{"formula": "α-cristobalite SiO2(101) with 4.9 single silanols per nm²", "case": "band of the bend of OH bonded to Si (mixed with the rock of CH3 bonded to N; the higher in wavenumber of 2 such; one mode per cell) at the reacting site after the step Hf-O-H* + SiH(NMe2)3 → Hf-O-SiH(NMe2)2* + HNMe2 (earlier: HfCl4 binds at O-H and loses Cl as HCl, then H2O replaces the grafted group's Cl with OH, releasing HCl (three times)), 1.6 nm² cell", "xc": "r2SCAN+rVV10", "remark": "such values missed their lab check in r2SCAN+rVV10; the product may have lower forms", "harmonic frequency ω [cm-1]": 1092}